DFT-PBEsol gives AgZn (Pm-3m) (in the HfZn lattice) a mean nearest-neighbour distance of 2.818 Å and a mean bond length between the Ag site and its 8 nearest neighbours of 2.818 Å. DFT-PBE gives BaSrF4 (Pmn21) (shear strain of +2.4% between the [010] and [100] directions) a mean nearest-neighbour distance of 2.520 Å, a shortest center-to-vertex distance in the Sr coordination polyhedron of 2.455 Å and a distance from strontium to the furthest atom in its first coordination sphere of 2.703 Å. DFT-PBE gives InSn (Cmme) (-4.5% biaxial strain in the (100) plane, other dimensions held) a mean nearest-neighbour distance of 3.181 Å, a shortest center-to-vertex distance in the In coordination polyhedron of 3.181 Å and a distance from indium to the furthest atom in its first coordination sphere of 3.409 Å. DFT-PBEsol gives SrFe2TiO6 (R32) (in the SrAl2TiO6 lattice) a mean nearest-neighbour distance of 1.908 Å and a mean bond length between the Fe site and its 6 nearest neighbours of 1.921 Å. DFT-PBE predicts that a two-dimensional structure of Ga2TeSe (biaxial strain ε∥ = -0.5%) has a mean nearest-neighbour distance of 2.537 Å, a distance between the outermost atomic planes of 4.940 Å, a shortest center-to-vertex distance in the Ga coordination polyhedron of 2.474 Å and a distance from gallium to the furthest atom in its first coordination sphere of 2.655 Å. DFT-PBEsol predicts that GeSiO4 (P21) (-0.8% uniaxial strain along [001]) (remark: doubtful) has a mean nearest-neighbour distance of 1.666 Å. DFT-PBEsol gives Sn2GeSiO8 (I-4) (under biaxial strain of +1.6% in the (110) plane, other dimensions fixed) a mean nearest-neighbour distance of 1.795 Å, a shortest center-to-vertex distance in the Sn coordination polyhedron of 2.071 Å and a distance from tin to the furthest atom in its first coordination sphere of 2.311 Å. DFT-PBEsol predicts that Na5Cl4Br (R-3m) (under biaxial strain of +2.4% in the (0001) plane, other dimensions fixed) has a mean nearest-neighbour distance of 2.866 Å, a shortest center-to-vertex distance in the Na coordination polyhedron of 2.855 Å and a distance from sodium to the furthest atom in its first coordination sphere of 2.956 Å. DFT (r2SCAN) predicts that D022 NbPd3 (I4/mmm) (+1.6% biaxial strain in the (100) plane, other dimensions held) has a mean nearest-neighbour distance of 2.783 Å, a shortest center-to-vertex distance in the Nb coordination polyhedron of 2.783 Å and a distance from niobium to the furthest atom in its first coordination sphere of 2.849 Å. DFT-PBE gives a sheet of WZrTiS6 a mean nearest-neighbour distance of 2.451 Å, a distance between the outermost atomic planes of 2.988 Å, a unit-cell parameter a of 5.927 Å and a mean bond length between the W site and its 6 nearest neighbours of 2.437 Å. DFT-PBE gives Pb2ZrTiO6 (P4mm) (+2% axial strain along [100] at fixed cross-section) a mean nearest-neighbour distance of 2.072 Å, a shortest center-to-vertex distance in the Zr coordination polyhedron of 1.942 Å and a distance from zirconium to the furthest atom in its first coordination sphere of 2.108 Å. DFT (r2SCAN) predicts that Si2GeO6 (C2) (under biaxial strain of +2.4% in the (001) plane, other dimensions fixed) has a mean nearest-neighbour distance of 1.632 Å, a shortest center-to-vertex distance in the Ge coordination polyhedron of 1.737 Å and a distance from germanium to the furthest atom in its first coordination sphere of 1.739 Å. DFT-PBE predicts that FeCo2Ni (Cmmm) (under biaxial strain of -1.5% in the (001) plane, other dimensions fixed) has a mean nearest-neighbour distance of 2.460 Å, a shortest center-to-vertex distance in the Fe coordination polyhedron of 2.460 Å and a distance from iron to the furthest atom in its first coordination sphere of 2.488 Å. DFT-PBEsol gives TiNbO4 (Cmmm) (shear strain of +1.5% between the [001] and [010] directions) a mean nearest-neighbour distance of 1.982 Å, a shortest center-to-vertex distance in the Ti coordination polyhedron of 1.970 Å and a distance from titanium to the furthest atom in its first coordination sphere of 1.988 Å. DFT-PBE gives CaOsO2Se (P4/mmm) (on the lattice of CaOsO2S) a mean nearest-neighbour distance of 2.228 Å and a mean bond length between the Se site and its 6 nearest neighbours of 2.697 Å. DFT-PBE gives KCoO2 (I-4) (under biaxial strain of +1.5% in the (001) plane, other dimensions fixed) a mean nearest-neighbour distance of 2.096 Å, a shortest center-to-vertex distance in the K coordination polyhedron of 2.837 Å and a distance from potassium to the furthest atom in its first coordination sphere of 2.837 Å.